Simulation summary

tetragonal CsIr2SbAs (I4mm, #107) was studied in r2SCAN meta-GGA, where its magnetic moment equals 0.00 μB per atom.
cubic GdRh2 (Fd-3m, #227) was studied in r2SCAN meta-GGA, where its magnetic moment equals 2.34 μB per atom. In experiments on it, the saturation moment per atom is 2.27 μB (cubic Laves).
Within LAK, orthorhombic AlSiP (Pnma, #62) is found to have a magnetic moment of 0.00 μB per atom.
Within r2SCANh, orthorhombic Sr3PbH2 (Cmcm, #63) is found to have a magnetic moment of 0.00 μB per atom.
tetragonal CsCaBi (P4/nmm, #129) was studied in r2SCAN+rVV10, where its magnetic moment equals 0.00 μB per atom.
hexagonal Na2MnSn (P6/mmm, #191) was studied in r2SCAN meta-GGA, where its magnetic moment equals 0.00 μB per atom.
orthorhombic Pb2Mn7O9 (Imm2, #44) was studied in r2SCAN+U (remark: the magnetic order is undecided), where its magnetic moment equals 0.28 μB per atom.
Within r2SCANh, orthorhombic K4ScCr2F12 (Fdd2, #43) is found to have a magnetic moment of 0.00 μB per atom.
Within DFT (PBE), orthorhombic RhPd8Al (Cmmm, #65) is found to have a magnetic moment of 0.00 μB per atom.
Ag2CuV2F14 (P21) was studied in r2SCAN+U+rVV10, where its magnetic moment equals 0.00 μB per atom.
Within r2SCAN+U+rVV10, TlWOCl4 (C2/m) is found to have a magnetic moment of 0.00 μB per atom.
Within r2SCAN meta-GGA, trigonal Mg5N2S2 (P-3m1, #164) is found to have a magnetic moment of 0.00 μB per atom.